{"formula": "GeSe (amorphous)", "case": "reaction Ge-Se + NH3 → Ge-NH2 + H-Se of one molecule with one Ge-Se bond, at one 2.4 Å bond picked as typical, with the attacked Ge bonded to 2 Se and 2 Ge, and the leaving Se to 2 Ge at an angle of 94° to the bond, before the molecule comes", "xc": "r2SCAN+rVV10", "remark": "a learned potential made the glass", "atoms-in-molecules (AIM) charge on the Ge undergoing attack [e]": 0.51, "q_Bader(leaving Se) [e]": -0.62}
{"formula": "GeS2 (amorphous)", "case": "reaction Ge-S + H2 → Ge-H + H-S of one molecule with one Ge-S bond, product state, one 2.14 Å Ge–S bond chosen for a low-energy product, attacked Ge bonded to 3 S, leaving S bonded to 2 Ge at 104° to the reacting bond", "xc": "r2SCAN+rVV10", "remark": "a learned potential made the glass; the attacked bond doesn't fully break", "atoms-in-molecules (AIM) charge on the Ge undergoing attack [e]": 1.36, "q_Bader(leaving S) [e]": -0.37, "QTAIM charge of the molecule's attacking H atom [e]": -0.21, "net Bader charge on the transferring H [e]": 0.11}